TaPd3Au4 (No. 12)
functional: r2SCAN meta-GGA
plasma frequency: 3.77 eV
rms electron group velocity at EF: 4.38 ×10⁵ m/s
product of electrical resistivity ρ and carrier mean free path λ: 16.4 ×10⁻¹⁶ Ω m²
smallest intraband plasma frequency: 3.13 eV
largest principal plasma frequency: 4.18 eV
ρλ along the most favorable axis: 13.5 ×10⁻¹⁶ Ω m²

AgAuF2 (No. 166)
functional: r2SCAN meta-GGA
plasma frequency: 1.37 eV
rms electron group velocity at EF: 2.66 ×10⁵ m/s
product of electrical resistivity ρ and carrier mean free path λ: 78.1 ×10⁻¹⁶ Ω m²
smallest intraband plasma frequency: 1.32 eV
largest principal plasma frequency: 1.46 eV
ρλ along the most favorable axis: 75.7 ×10⁻¹⁶ Ω m²

CaLa3Mn4O12 (Pm)
functional: r2SCAN+U
plasma frequency: 3.06 eV
rms electron group velocity at EF: 6.95 ×10⁵ m/s
product of electrical resistivity ρ and carrier mean free path λ: 37.1 ×10⁻¹⁶ Ω m²
smallest intraband plasma frequency: 2.99 eV
largest principal plasma frequency: 3.13 eV
ρλ along the most favorable axis: 35.9 ×10⁻¹⁶ Ω m²

Ca2Sc3Sb4 (No. 14)
functional: r2SCAN+rVV10
plasma frequency: 1.01 eV
rms electron group velocity at EF: 1.51 ×10⁵ m/s
product of electrical resistivity ρ and carrier mean free path λ: 79.5 ×10⁻¹⁶ Ω m²
smallest intraband plasma frequency: 0.97 eV
largest principal plasma frequency: 1.04 eV
ρλ along the most favorable axis: 76.5 ×10⁻¹⁶ Ω m²

Y2MgPd3 (No. 164)
functional: r2SCAN meta-GGA
plasma frequency: 4.57 eV
rms electron group velocity at EF: 5.75 ×10⁵ m/s
product of electrical resistivity ρ and carrier mean free path λ: 14.4 ×10⁻¹⁶ Ω m²
smallest intraband plasma frequency: 4.55 eV
largest principal plasma frequency: 4.57 eV
ρλ along the most favorable axis: 14.1 ×10⁻¹⁶ Ω m²

Ti5Al2C3 (No. 166)
functional: r2SCAN meta-GGA
plasma frequency: 3.44 eV
rms electron group velocity at EF: 4.40 ×10⁵ m/s
product of electrical resistivity ρ and carrier mean free path λ: 19.1 ×10⁻¹⁶ Ω m²
smallest intraband plasma frequency: 1.50 eV
largest principal plasma frequency: 4.07 eV
ρλ along the most favorable axis: 13.9 ×10⁻¹⁶ Ω m²

Nb2Mn3Pt4 (No. 12)
functional: r2SCAN meta-GGA
plasma frequency: 2.44 eV
rms electron group velocity at EF: 2.48 ×10⁵ m/s
product of electrical resistivity ρ and carrier mean free path λ: 22.9 ×10⁻¹⁶ Ω m²
smallest intraband plasma frequency: 1.80 eV
largest principal plasma frequency: 3.06 eV
ρλ along the most favorable axis: 14.5 ×10⁻¹⁶ Ω m²

Nb2CoIr5 (No. 38)
functional: r2SCAN meta-GGA
plasma frequency: 3.60 eV
rms electron group velocity at EF: 4.22 ×10⁵ m/s
product of electrical resistivity ρ and carrier mean free path λ: 17.8 ×10⁻¹⁶ Ω m²
smallest intraband plasma frequency: 3.11 eV
largest principal plasma frequency: 3.92 eV
ρλ along the most favorable axis: 14.7 ×10⁻¹⁶ Ω m²

Ba6AgN (No. 148)
functional: r2SCAN meta-GGA
plasma frequency: 1.43 eV
rms electron group velocity at EF: 2.08 ×10⁵ m/s
product of electrical resistivity ρ and carrier mean free path λ: 54.4 ×10⁻¹⁶ Ω m²
smallest intraband plasma frequency: 1.36 eV
largest principal plasma frequency: 1.56 eV
ρλ along the most favorable axis: 49.1 ×10⁻¹⁶ Ω m²

NbNi2Te2Se (No. 11)
functional: r2SCAN+rVV10
plasma frequency: 1.77 eV
rms electron group velocity at EF: 2.47 ×10⁵ m/s
product of electrical resistivity ρ and carrier mean free path λ: 42.5 ×10⁻¹⁶ Ω m²
smallest intraband plasma frequency: 0.57 eV
largest principal plasma frequency: 2.73 eV
ρλ along the most favorable axis: 19.0 ×10⁻¹⁶ Ω m²

Ba2Ag3ZnSb4 (No. 115)
functional: r2SCAN+rVV10
plasma frequency: 4.25 eV
rms electron group velocity at EF: 10.6 ×10⁵ m/s
product of electrical resistivity ρ and carrier mean free path λ: 32.6 ×10⁻¹⁶ Ω m²
smallest intraband plasma frequency: 0.61 eV
largest principal plasma frequency: 5.19 eV
ρλ along the most favorable axis: 22.2 ×10⁻¹⁶ Ω m²

Sc2Si3 (No. 43)
functional: r2SCAN meta-GGA
plasma frequency: 2.94 eV
rms electron group velocity at EF: 4.12 ×10⁵ m/s
product of electrical resistivity ρ and carrier mean free path λ: 25.3 ×10⁻¹⁶ Ω m²
smallest intraband plasma frequency: 2.45 eV
largest principal plasma frequency: 3.23 eV
ρλ along the most favorable axis: 21.8 ×10⁻¹⁶ Ω m²

Hf2Ni3AuAl2 (P3m1)
functional: r2SCAN meta-GGA
plasma frequency: 3.49 eV
rms electron group velocity at EF: 5.62 ×10⁵ m/s
product of electrical resistivity ρ and carrier mean free path λ: 23.4 ×10⁻¹⁶ Ω m²
smallest intraband plasma frequency: 1.47 eV
largest principal plasma frequency: 4.14 eV
ρλ along the most favorable axis: 16.6 ×10⁻¹⁶ Ω m²

BaSn5 (No. 71)
functional: r2SCAN meta-GGA
plasma frequency: 5.60 eV
rms electron group velocity at EF: 9.31 ×10⁵ m/s
product of electrical resistivity ρ and carrier mean free path λ: 16.2 ×10⁻¹⁶ Ω m²
smallest intraband plasma frequency: 3.51 eV
largest principal plasma frequency: 6.45 eV
ρλ along the most favorable axis: 12.6 ×10⁻¹⁶ Ω m²

Mg2Pd8Sn (No. 12)
functional: r2SCAN meta-GGA
plasma frequency: 4.26 eV
rms electron group velocity at EF: 5.71 ×10⁵ m/s
product of electrical resistivity ρ and carrier mean free path λ: 17.2 ×10⁻¹⁶ Ω m²
smallest intraband plasma frequency: 3.50 eV
largest principal plasma frequency: 4.79 eV
ρλ along the most favorable axis: 14.3 ×10⁻¹⁶ Ω m²

Sr3MgIn3 (No. 12)
functional: r2SCAN meta-GGA
plasma frequency: 2.60 eV
rms electron group velocity at EF: 3.41 ×10⁵ m/s
product of electrical resistivity ρ and carrier mean free path λ: 26.9 ×10⁻¹⁶ Ω m²
smallest intraband plasma frequency: 1.95 eV
largest principal plasma frequency: 3.46 eV
ρλ along the most favorable axis: 15.9 ×10⁻¹⁶ Ω m²

Ag3Ga2Al6 (No. 166)
functional: r2SCAN meta-GGA
plasma frequency: 7.24 eV
rms electron group velocity at EF: 9.73 ×10⁵ m/s
product of electrical resistivity ρ and carrier mean free path λ: 9.81 ×10⁻¹⁶ Ω m²
smallest intraband plasma frequency: 5.68 eV
largest principal plasma frequency: 7.90 eV
ρλ along the most favorable axis: 8.45 ×10⁻¹⁶ Ω m²

EuPd2In7 (I4/mmm)
functional: r2SCAN meta-GGA
plasma frequency: 4.23 eV
rms electron group velocity at EF: 7.00 ×10⁵ m/s
product of electrical resistivity ρ and carrier mean free path λ: 20.4 ×10⁻¹⁶ Ω m²
smallest intraband plasma frequency: 3.58 eV
largest principal plasma frequency: 4.52 eV
ρλ along the most favorable axis: 18.4 ×10⁻¹⁶ Ω m²

NdCo2B2 (No. 14)
functional: r2SCAN meta-GGA
plasma frequency: 2.11 eV
rms electron group velocity at EF: 2.22 ×10⁵ m/s
product of electrical resistivity ρ and carrier mean free path λ: 26.4 ×10⁻¹⁶ Ω m²
smallest intraband plasma frequency: 1.39 eV
largest principal plasma frequency: 2.54 eV
ρλ along the most favorable axis: 20.4 ×10⁻¹⁶ Ω m²

C15 TaV2 (Fd-3m)
functional: r2SCAN meta-GGA
plasma frequency: 3.25 eV
rms electron group velocity at EF: 1.75 ×10⁵ m/s
product of electrical resistivity ρ and carrier mean free path λ: 9.58 ×10⁻¹⁶ Ω m²

Y5AgAu2 (No. 140)
functional: r2SCAN meta-GGA
plasma frequency: 2.10 eV
rms electron group velocity at EF: 2.23 ×10⁵ m/s
product of electrical resistivity ρ and carrier mean free path λ: 27.0 ×10⁻¹⁶ Ω m²
smallest intraband plasma frequency: 2.05 eV
largest principal plasma frequency: 2.20 eV
ρλ along the most favorable axis: 26.1 ×10⁻¹⁶ Ω m²

Sc3Ga5 (No. 63)
functional: r2SCAN meta-GGA
plasma frequency: 3.53 eV
rms electron group velocity at EF: 4.44 ×10⁵ m/s
product of electrical resistivity ρ and carrier mean free path λ: 18.9 ×10⁻¹⁶ Ω m²
smallest intraband plasma frequency: 2.97 eV
largest principal plasma frequency: 3.83 eV
ρλ along the most favorable axis: 16.8 ×10⁻¹⁶ Ω m²

BaNi2Sn (No. 166)
functional: r2SCAN meta-GGA
plasma frequency: 4.67 eV
rms electron group velocity at EF: 5.21 ×10⁵ m/s
product of electrical resistivity ρ and carrier mean free path λ: 12.9 ×10⁻¹⁶ Ω m²
smallest intraband plasma frequency: 1.38 eV
largest principal plasma frequency: 5.64 eV
ρλ along the most favorable axis: 8.94 ×10⁻¹⁶ Ω m²

Hf2GaBi3 (No. 115)
functional: r2SCAN meta-GGA
plasma frequency: 3.92 eV
rms electron group velocity at EF: 5.84 ×10⁵ m/s
product of electrical resistivity ρ and carrier mean free path λ: 20.4 ×10⁻¹⁶ Ω m²
smallest intraband plasma frequency: 2.53 eV
largest principal plasma frequency: 4.45 eV
ρλ along the most favorable axis: 16.1 ×10⁻¹⁶ Ω m²